## WGeSi (#107), gallium on the germanium site, 1 in 9
PBE results
substitution energy: -0.2 eV

## WMoO6 (#103), vanadium on the tungsten site, 1 in 4
LAK results
remark: doubtful: it includes the strain energy of another functional's geometry
substitution energy: 2.1 eV